Task: estimate the r2SCAN result for trigonal CoAuAgSn₂(112̄0) in P3m1, #156 (8.7 Å film) (remark: doubtful: the cells may differ in a second way, such as a distortion that only some of them made, so their differences needn't come from the stated change).
Answer: electron work function 4.32 eV

Task: estimate the PBEsol result for monoclinic MgLa₂Y(100) in C2/m, #12 (10.5 Å film).
Answer: electron work function 3.14 eV

Task: estimate the PBEsol result for tetragonal Pt₂AuGa₂(100) in P4/mbm, #127 (3.7 Å film) (remark: doubtful).
Answer: electron work function 4.90 eV

Q: What does PBEsol give for a (100)-oriented film of RuIn₃ (about 10 Å thick, with Tl for the outermost In)?
A: The electron work function is 4.00 eV.

Q: What does HSE06 give for hexagonal FeCo₅(101̄0) in P6̄2m, #189 (3.7 Å film) (remark: doubtful: the cells may be in different spin or electronic states, so their differences needn't come from the stated change)?
A: The electron work function is 4.29 eV.

Q: What does HSE06 give for hexagonal Ti₄CuGaN₂(112̄0) in P6̄m2, #187 (5.9 Å film)?
A: The electron work function is 3.16 eV.

Q: What does WC give for rhombohedral Ba₂Pt₆AlP(112̄0) in R3̄m, #166 (6.5 Å film)?
A: The electron work function is 4.17 eV.

Q: What does PBEsol give for tetragonal Ru₂CoAl₂(101) in I4/mmm, #139 (9.0 Å film)?
A: The electron work function is 4.36 eV.

Q: What does GAM give for monoclinic Au₃GaSn(100) in P2₁/m, #11 (10.9 Å film)?
A: The electron work function is 4.28 eV.

Q: What does r2SCAN give for rhombohedral BaPt₂CuGa₄(101̄0) in R3̄m, #166 (3.7 Å film)?
A: The electron work function is 4.04 eV.

Q: What does HSEsol give for the (100) surface of ScPd2Cu in I4/mmm (4.0 Å film)?
A: The electron work function is 4.01 eV.

Task: estimate the PBEsol result for monoclinic Pb₆Se₅(010) in C2/m, #12 (19.0 Å film).
Answer: electron work function 4.31 eV

Q: What does HSE12s give for orthorhombic KAu₃Sn₃(100) in Pmmn, #59 (9.3 Å film)?
A: The electron work function is 3.86 eV.

Task: estimate the vdW-DF-cx result for a two-dimensional structure of monoclinic TaWS₃Se in Cm, #8 (3 layers) (remark: doubtful).
Answer: electron work function 5.92 eV

Q: What does optB88-vdW give for the (110) surface of La3IrPt in C2/m (8.2 Å film)?
A: The electron work function is 2.26 eV.

Task: estimate the PBEsol result for the (110) surface of Pt5Ag in P4/mmm (9.8 Å film).
Answer: electron work function 5.55 eV

Task: estimate the HSE06 result for the (11-20) surface of MoAlN2 in P3m1 (9.0 Å film).
Answer: electron work function 3.77 eV

Task: estimate the HSE12s+SOC result for orthorhombic LaNi₂Al₅(010) in Immm, #71 (10.5 Å film).
Answer: electron work function 3.96 eV

Task: estimate the r2SCAN result for tetragonal Mg₂Pd(101) in I4/mcm, #140 (6.3 Å film).
Answer: electron work function 3.86 eV

Task: estimate the r2SCAN result for rhombohedral Ti₄C₃O(112̄0) in R3̄m, #166 (7.6 Å film).
Answer: electron work function 3.41 eV

Q: What does r2SCAN give for a neutral Cl-site vacancy in a sheet of CoAlCl₆ (32-atom cell) (remark: doubtful: the run may have ended in a false, metastable or unconverged electronic or spin state)?
A: The electron work function is 7.05 eV.

Q: What does PBEsol give for the (11-20) surface of Ti2VC in P63/mmc (5.9 Å film)?
A: The electron work function is 3.25 eV.

Task: estimate the PBEsol result for a (100) film of Pd4Au4Bi (about 9 Å thick (on the ordered crystal's own axes), with Li for the outermost Au).
Answer: electron work function 4.17 eV

Q: What does HSE06 give for tetragonal YZrGe(100) in P4/nmm, #129 (16.5 Å film)?
A: The electron work function is 3.57 eV.